Simulation summary

InGaZnO₄ (amorphous, low density, 5.24 g/cm³), O atom (bonded to 1 In, 1 Ga and 1 Zn; 2.11 Å from the defect) at an O vacancy (charge +2; the missing O was bonded to 2 In, 1 Ga and 1 Zn; nearest metals Zn at 1.9 Å, Ga at 2.0 Å, In at 2.3 Å, In at 3.1 Å and In at 3.6 Å)
functional: r2SCAN meta-GGA
remark: not checked against measurements; a learned potential made the glass; includes a lasting rearrangement of the glass; without the cell's charged background, about 0.2 eV higher per unit of positive charge; with the core hole its sign may differ
initial-state O 1s core-level shift (CLS) from the mean O binding energy in the defect-free film: -0.15 eV
initial-state ΔBE(O 1s) vs. the same atom without the defect: 0.02 eV

pristine C54 TiSi₂(001), C atom (bonded to 3 F and C; C-F 1.34 to 1.35 Å, C-C 1.52 Å) of intact adsorbed hexafluoroacetylacetone (enol), surface concentration Γ = 0.64 nm⁻²
functional: RPBE ΔSCF on r2SCAN+rVV10 geometries
remark: not checked against measurements; the thin slab distorts; the surface is metastable, as it has a lower form
core-level C 1s binding-energy shift (relative to C bonded to 3 F and C in gaseous Hhfac, 1.32, 1.34, 1.35 and 1.54 Å from its heavy neighbours, after adding the adsorbate-free surface's work function): -2.59 eV

zinc-blende aluminium arsenide, interstitial H diffusion, path: the lowest for long-range travel, charge +1
functional: r2SCAN meta-GGA
remark: not checked against measurements
migration barrier E_m: 0.50 eV
volume of migration, defined as +∂E_m/∂p: -6.8 Å3
minimum ∂E_m/∂ε_biax over orientations, (001) plane, tensile strain positive: 19 meV/%
highest slope of migration energy vs. tensile biaxial strain in the (001) plane among hop orientations: 64 meV/%
(∂E_m/∂ε)_min over orientations, uniaxial stress along [110], tension positive: 6 meV/%
(∂E_m/∂ε)_max over orientations, uniaxial stress along [110], tension positive: 57 meV/%

amorphous In-Ga-Zn oxide (In:Ga:Zn = 1:3:2), O atom (bonded to 2 In, 1 Ga and 1 Zn; 3.73 Å from the defect) at interstitial H (charge +1; as a hydroxyl; nearest metals Ga at 2.5 Å, In at 2.6 Å, Zn at 2.7 Å, Ga at 2.9 Å and Ga at 3.3 Å)
functional: r2SCAN meta-GGA
remark: such values missed their lab check; a learned potential made the glass; the sign means little, as η is near 1
¹⁷O QCC (C_Q): -1.56 MHz
electric field gradient asymmetry parameter: 0.95

clean Ru(0001), Cl atom (bonded to 3 Ru of the surface) of reacted BCl3 (split into BCl2 (on Ru) and Cl (on Ru)), surface concentration Γ = 0.99 nm⁻²
functional: RPBE ΔSCF on r2SCAN+rVV10 geometries
remark: not checked against measurements; other products may be lower
Cl 2p3/2 BE shift (after adding the work function of the surface without adsorbates, reference: Cl attached to B in BCl₃ vapor): -3.04 eV

gas-phase dissociation GaMe2(iPr) → GaMe2 + iPr
functional: B2GP-PLYP-D3(BJ)//ωB97X-D3(BJ)
remark: not checked against measurements
bond dissociation energy at 0 K: 2.80 eV

amorphous Si₃N₄ film surface with NH₂ and NH site densities of 4.3 and 4.3 nm⁻², respectively, reaction [C5H7O2]* + Hf(OtBu)4 → OtBu* + [C5H7O2]Hf(OtBu)3 (Hf(OtBu)4 = tetrakis(tert-butoxo)hafnium) at a full inhibitor layer of acetylacetone (enol) (bound by Hacac + NH2* → C5H7O2* + NH3; 3.4 per nm²), less one molecule per cell,, surface cell area 1.16 nm², p = 10 Pa
functional: transition-state theory on rev-vdW-DF2//r2SCAN+rVV10
remark: not checked against measurements; crowded by its periodic images; from a constrained structure, not a true saddle; its edge-sharing tetrahedra may be unusually reactive; one patch of a glass that a learned potential made; the final products' energy is unknown; the slab has a lower form; with estimated vibrations
lg(r_net / s⁻¹) per site, competing pathways excluded, T = 150 °C: -52.3
lg(r_net / s⁻¹) per site, competing pathways excluded, T = 250 °C: -43.6
lg(r_net / s⁻¹) per site, competing pathways excluded, T = 350 °C: -37.7

gaseous ZrF4(CO), name: carbonyltetrafluorozirconium
functional: ωB97M-V//ωB97X-D3(BJ)
remark: not checked against measurements
EA (adiabatic): 1.06 eV
vertical detachment energy (VDE) of the anion: 2.38 eV